Computed values

When the reaction Al(CH3)2Cl* → Al(CH3)Cl* + CH3* on Al-terminated RuAl(100) precovered with 2.5 acac per nm² (1.61 nm² cell, acac: acetylacetonate) is calculated with harmonic transition-state theory on optB88-vdW//rev-vdW-DF2 (remark: the same calculation in rev-vdW-DF2 missed its lab check on clean surfaces' barriers; the saddle has no imaginary mode on a rigid slab; any barrier to entering the layer is left out; may be too fast, as any rise to the separated fragments isn't counted), the log10(reaction probability per collision from the gas) at 300 °C, site blocking by the layer ignored is -0.1.

We ran TASK on r2SCAN+rVV10 geometries on 2H-MoSe2 (P63/mmc) with F on 6.25% of the Se sites (2.0×10²¹ cm⁻³) (bulk layered crystal, periodic array of neutral dopants, at the undoped r2SCAN+rVV10 lattice, site symmetry m, no spin-orbit coupling) (remark: not checked against measurements; another form is close in energy, and other methods may prefer it) and found that its undoped-host energy of the conduction valley 0.25 of the way from K toward H, measured from the CBM is 0.033 eV, its variation with doping of E_c − E_CBM for the valley at 0.25 of the way from K to H is -0.115 eV, its valence-band maximum minus the K valence-valley energy, undoped host is 0.329 eV and its doping-induced change in the K valence valley depth beneath the valence band top is 0.005 eV.

We ran HISS + one-dimensional multiphonon theory with HSE06 coupling on zirconium-site technetium in monoclinic zirconium oxide (spin state with total moment 2 μB for defect charge +1 and 3 μB for defect charge 0) (remark: the host also self-traps holes; from an extrapolated curve; depends on where the coupling is taken; such values missed their lab check badly, and real capture can be far faster) and found that its hole trapping cross-section at room temperature, direct multiphonon mechanism, trap charge 0 before capture is 3.8e-17 cm².

When Zn(C2H5)2 adsorbed on Ru(0001) precovered with 15.7 Zn per nm² (1.02 nm² cell) is calculated with rev-vdW-DF2, the shortest Zn-Zn bond length at the adsorbate/surface interface is 2.67 Å, the d(Zn–C) in the adsorbate is 2.01 Å and the C-C bond length of the adsorbed species is 1.53 Å.

We ran HSE06 (relaxed in HSE06) on the F-for-O substitution in amorphous In-Ga oxide with 1 In to every 5 Ga (at the oxygen site whose three bonds to gallium measured 1.84, 1.90 and 1.98 Å before defect formation) (remark: a learned potential made the glass; not checked against measurements; one site in one model) and found that its Fermi level, counted upwards from the conduction band minimum, at which the ion takes two electrons and parts into a neutral O vacancy and a distant ion (charge +1) is 0.44 eV.

We ran HSE06 on r2SCAN geometries on an In atom (bonded to 5 O; 3.94 Å from the defect) at an O vacancy (charge +2; the missing O was bonded to 4 In; nearest metals In at 2.1 Å, In at 2.4 Å, In at 2.6 Å, In at 3.1 Å and In at 3.1 Å) in amorphous In-Zn oxide (In:Zn = 5:1) (remark: such values missed their lab check, which had only other elements; a learned potential made the glass) and found that its C_Q(¹¹⁵In) is -209 MHz.

We ran r²SCAN on Mo on Ga's site in beta-Ga2O3 [C2/m] (on the Ga site with 6 O neighbours at a mean 2.00 Å, net spin 0 μB at charge +3 and 1 μB at charge +2, in a metastable form at charge +3) (remark: this method missed its lab check) and found that its trap level E_t − E_v (2+/3+) is 0.51 eV and its trap depth E_c − E_t (2+/3+) is 2.51 eV.

We ran transition-state theory with Eckart tunneling on PW6B95-D3(BJ)//ωB97X-D3(BJ) on the bimolecular gas-phase exchange SiH3I + AlH3 → SiH4 + AlH2I (remark: not checked against measurements) and found that its log10 k at 100 °C (high-pressure limit, k in cm³ molecule⁻¹ s⁻¹) is -12.5, its log10 k at 200 °C (high-pressure limit, k in cm³ molecule⁻¹ s⁻¹) is -12.5, its log10 k at 300 °C (high-pressure limit, k in cm³ molecule⁻¹ s⁻¹) is -12.5 and its log10 k at 400 °C (high-pressure limit, k in cm³ molecule⁻¹ s⁻¹) is -12.4.

When an O atom (bonded to 3 In and 1 Zn; 3.00 Å from the defect) at an O vacancy with one H 2.2 Å away (charge -1; as H on metal; the missing O was bonded to 1 In and 3 Zn; the metals nearest to the vacant site are Zn at 1.5 Å, In at 1.9 Å, Zn at 2.4 Å, Zn at 2.5 Å and Zn at 3.7 Å) in amorphous indium gallium zinc oxide with an atomic ratio of In:Ga:Zn = 2:1:2 is calculated with r²SCAN (remark: not checked against measurements; a learned potential made the glass; metals trap two of the electrons, and in HSE06 such forms are almost never as stable as charge +1; without the cell's charged background, about 0.2 eV higher per unit of positive charge; with the core hole its sign may differ), the O 1s binding energy shift without final-state effects, relative to the O average in the defect-free film is 0.08 eV and the ΔE_B(O 1s, initial state) with respect to the same site in the defect-free cell is -0.07 eV.

We ran harmonic transition-state theory on r2SCAN+rVV10//rev-vdW-DF2 on the dissociation of adsorbed Al(CH3)F2 into adsorbed Al(CH3)F and F on Rh(100) (remark: the same calculation in rev-vdW-DF2 missed its lab check on barriers) and found that its log10 of the forward rate constant in s⁻¹ at 200 °C is 4.1, its log10 of the forward rate constant in s⁻¹ at 300 °C is 5.7, its log10 of the forward rate constant in s⁻¹ at 400 °C is 6.8, its log10 of the reverse reaction rate per site in s⁻¹ at unit coverages and 300 °C is 8.4 and its log10 of the reactive sticking coefficient at 300 °C is 0.0.

We ran HSE on magnesium-site sodium paired with magnesium-site gallium in MgO (magnesium monoxide) (charge -1, spin 1/2, about C2v symmetry, nucleus: O with 5 Mg at 2.03 to 2.10 Å and 1 Ga at 2.29 Å, 2.29 Å from the atom with the most spin, mean of 2 alike) (remark: this charge is never the stable one) and found that its ¹⁷O hyperfine coupling (A_xx + A_yy + A_zz)/3 is -121 MHz, its anisotropic ¹⁷O hyperfine coupling constant b (A∥ = a + 2b) is -10.9 MHz, its ¹⁷O NQCC is -0.53 MHz, its nuclear quadrupole coupling asymmetry η is 0.37, its N↑ − N↓ in the atom's Voronoi cell is 0.079 electrons and its spin-up minus spin-down s occupation in the atom's PAW sphere is 0.013 electrons.

We ran HSE06//r2SCAN+rVV10 on the reaction H(surface) + HCl(g) → Cl(surface) + H2(g) on H-capped 4H-SiC(0001) with 12.2 H per nm² swapped for Cl (one H on every top Si before exchange) (surface unit cell of 0.98 nm²) (remark: r2SCAN+rVV10 missed its lab check on metals; a rebuilt layer, which a real surface needn't reach; on the hexagonally stacked one of this polytype's two terraces) and found that its ΔE_r averaged over coverage from 0 to this value is -0.21 eV and its average ΔE of reaction over the coverage range from 9.2 per nm² to the present coverage is 0.38 eV.

We ran HSE06 ΔSCF on r2SCAN geometries on Ge on Al's site next to Zr on Al's site in wurtzite AlN [P63mc] (charge 0, atom: N with 3 Al at 1.80 to 2.00 Å and 1 Zr at 2.01 Å, 2.0 Å from the defect) (remark: such values missed their lab check) and found that its binding-energy shift of the N 1s photoemission peak from its position in the defect-free material is -1.47 eV.

When a free-standing 1.41 nm thick (112) film of Al3 Hf1 [I4/mmm] (TiAl3-type structure, 6-atomic-layer film) is calculated with RPBE on rescaled r2SCAN geometries (remark: this method missed its lab check on elements' work functions), the work function is 3.85 eV.

We ran r2SCAN ΔSCF on an O atom (bonded to 1 Hf at 2.09 Å and 3 Ti at 2.12 to 2.19 Å; 1.3 Å outside the electrode's outer plane) in a stack of amorphous HfO2 capacitor with TiN(111) electrodes and 5.2 excess O atoms per nm² (remark: atoms' shifts narrowly missed their lab check; one small model of the interface; the stack has a lower, rebuilt form; the oxide's binding energies are probably too high) and found that its O 1s CEBE (zero at E_F, scale calibrated to one measured line) is 531.34 eV.

We ran HSE06 on r2SCAN geometries on a Ga atom (bonded to 4 O; 3.22 Å from the defect) at an O vacancy holding one H (charge +1; as H on metal; the missing O was bonded to 1 Ga and 2 Zn; nearest metals Zn at 1.6 Å, Zn at 1.9 Å, Ga at 2.8 Å, Ga at 3.2 Å and Ga at 3.4 Å) in amorphous Ga-Zn oxide (Ga:Zn = 1:1) (remark: such values missed their lab check; a learned potential made the glass; includes a lasting rearrangement of the glass) and found that its C_Q(⁷¹Ga) is 16.2 MHz.